DFT results

1. KCuH$_{3}$ (space group #140): PBE (remark: without LO-TO splitting) top optical phonon 1537 cm-1
2. InAuNiSn (space group #156): PBEsol resistivity times mean free path, ρλ (in the basal plane) 7.618 10⁻¹⁶ Ω m², resistivity times mean free path, ρλ (along c) 14.99 10⁻¹⁶ Ω m²
3. Pd3TeO6 (space group R3): PBE (remark: doubtful: it includes the strain energy of another functional's geometry) energy of formation -0.3 eV/atom
4. MgCoAu (space group #38), at 2.5 GPa: PBE longest distance from Mg to its first shell of neighbours 3.090 Å, change in volume -2.530 %
5. SnZnS2 (space group Pm), -1% uniaxial strain along [100]: rVV10 lattice constant a 4.395 Å, lattice constant b 3.947 Å, lattice constant c 6.112 Å, density 3.997 g/cm³, mean distance to the nearest neighbour 2.397 Å, shortest distance from Sn to its first shell of neighbours 2.678 Å
6. PtTe$_{2}$, nanosheet, +2.25% uniaxial strain along a shortest lattice vector, other dimensions held: PBE0@PBE ionization energy 5.4 eV
7. Co$_{2}$PdPtNi$_{2}$ (space group #156), +0.8% uniaxial strain along [0001]: r2SCAN+rVV10 net moment 1.0 μB/atom
8. SrCd2F6 (space group P-3m1): PBEsol (remark: doubtful) hole mass (harmonic mean over directions) 4.290 m_e